DFT results

tetragonal Zn$_2$AsCl [I-42d, No. 122] by r2SCAN => m$_e$* (DOS) 0.17 m0, effective density of states at the conduction band edge at room temperature 1.8e+18 cm⁻³, energy difference between the first and second conduction bands 1.54 eV, hole effective mass m$_h$* 1.9 m0, hole density-of-states effective mass 5.4 m0, effective density of states at the valence band edge at room temperature 3.2e+20 cm⁻³
Yb2WO6 [P2/c] by r2SCAN => m$_e$* (DOS) 13 m0, effective density of states at the conduction band edge at room temperature 1.2e+21 cm⁻³, CB1–CB2 separation within the CBM spin channel 0.00 eV, ΔE from CBM to opposite-spin CBM 2.47 eV, hole effective mass m$_h$* 11 m0, hole density-of-states effective mass 5.7 m0
Li5VO(PO4)2 [Ibam] by r2SCAN+U => m$_e$* (DOS) 9.5 m0, effective density of states at the conduction band edge at room temperature 7.4e+20 cm⁻³, CB1–CB2 separation within the CBM spin channel 0.00 eV, ΔE from CBM to opposite-spin CBM 1.21 eV, hole effective mass m$_h$* 3.9 m0, hole density-of-states effective mass 8.8 m0
tetragonal Ba$_3$OsO$_7$ [P4/mbm, No. 127] by r2SCAN => m$_e$* (DOS) 2.0 m0, effective density of states at the conduction band edge at room temperature 7e+19 cm⁻³, energy difference between the first and second conduction bands 0.06 eV, hole effective mass m$_h$* 1.6 m0, hole density-of-states effective mass 5.2 m0, effective density of states at the valence band edge at room temperature 3e+20 cm⁻³
monoclinic Li$_2$HfS$_3$ [C2/m, No. 12] by r2SCAN => m$_e$* (DOS) 0.68 m0, effective density of states at the conduction band edge at room temperature 1.4e+19 cm⁻³, energy difference between the first and second conduction bands 0.57 eV, hole effective mass m$_h$* 0.88 m0, hole density-of-states effective mass 2.1 m0, effective density of states at the valence band edge at room temperature 7.5e+19 cm⁻³
trigonal MnSnVCl$_6$ [P-31c, No. 163] by r2SCAN+U+rVV10 => m$_e$* (DOS) 1.7 m0, effective density of states at the conduction band edge at room temperature 5.8e+19 cm⁻³, CB1–CB2 separation within the CBM spin channel 0.26 eV, hole effective mass m$_h$* 13 m0, hole density-of-states effective mass 11 m0, effective density of states at the valence band edge at room temperature 9.3e+20 cm⁻³
RbSrCdCl5 [C2/c] by r2SCAN+rVV10 => m$_e$* (DOS) 0.54 m0, effective density of states at the conduction band edge at room temperature 9.8e+18 cm⁻³, energy difference between the first and second conduction bands 0.88 eV, hole effective mass m$_h$* 7.5 m0, hole density-of-states effective mass 6.0 m0, effective density of states at the valence band edge at room temperature 3.6e+20 cm⁻³
Ra2FePaO6 [Fm-3m] by r2SCAN+U => m$_e$* (DOS) 18 m0, effective density of states at the conduction band edge at room temperature 1.9e+21 cm⁻³, CB1–CB2 separation within the CBM spin channel 0.00 eV, hole effective mass m$_h$* 1.9 m0, hole density-of-states effective mass 9.1 m0, effective density of states at the valence band edge at room temperature 6.8e+20 cm⁻³